Calculated properties

gas-phase oxidative addition CuCp + SiH4 → CuH(SiH3)Cp by ωB97X-D3(BJ) -> Hirshfeld charge q_Cu in reactant 1 0.42 e, d(Si–H) of the reacting bond in the second reactant 1.48 angstrom, Mayer bond order in reactant 2 of the Si–H bond involved in the reaction 0.96, Hirshfeld charge at the Si center of the second reactant 0.29 e